Simulation summary

Crystal	Space group	Method	Electron band mass [m₀]
Ca3InSb3	Pnma	r2SCAN+rVV10	0.27
SrReN3	C2/c	DFT (r2SCAN)	2.60
Y2Ag2NpS6	C2/m	DFT (r2SCAN)	6.60
RbBi2(SeO3)F5	P21/c	DFT (r2SCAN)	1.50